First-principles data

FeK₂GeTe₄ (space group I-42m, tetragonal), +1% uniaxial strain along [001] | M06-SX (remark: doubtful: the cell isn't fully relaxed) | net spin moment 0.5 μB/atom
Cu₃CrSe₄ (space group P-43m, cubic) | HSE06 hybrid DFT | net spin moment 0.1 μB/atom
Co₃Mg₂As (space group R-3m, rhombohedral) | MS-PBEl | net spin moment 0.4 μB/atom
GeV2C2Sn (space group P3m1) | HSE06 hybrid DFT | net spin moment 0.7 μB/atom
V4ZrS5Se5 (space group P3m1) | r2SCAN+D3(BJ) | net spin moment 0.3 μB/atom
NiBa₃O₄ (space group R-3c, rhombohedral) | DFT (PBEsol) | net spin moment 0.2 μB/atom
VH₄O₂Cl₂ (space group C2/m, monoclinic) | RS-DDH (remark: not the ground state) | net spin moment 0.3 μB/atom
Pt₃Fe (space group I4/mmm, tetragonal) | r2SCAN meta-GGA | net spin moment 1.1 μB/atom [experimental value: Pt3Fe (disordered, Fm-3m): saturation moment per atom 1 μB (disordered by plastic deformation, 24.9 at.% Fe)]
L21 GaMnCo₂, +3% uniaxial strain along [111] | WC | net spin moment 1.0 μB/atom [experimental value: unstrained GaMnCo2 (L21, Fm-3m): saturation moment per atom 1.01 μB (spontaneous magnetisation at 4.2 or 5 K)]
Al₂Co₃V (space group P4/mmm, tetragonal), -2.4% uniaxial strain along [001] | HSE06 hybrid DFT | net spin moment 0.5 μB/atom
AlRuSr₂O₆ (space group Fm-3m, cubic), +1.5% biaxial strain in the (001) plane, other dimensions held | DFT (PBEsol) (remark: not the ground state) | net spin moment 0.3 μB/atom
Ca4CoCuAg2N2 (space group I4/mmm) | r2SCAN meta-GGA | net spin moment 0.1 μB/atom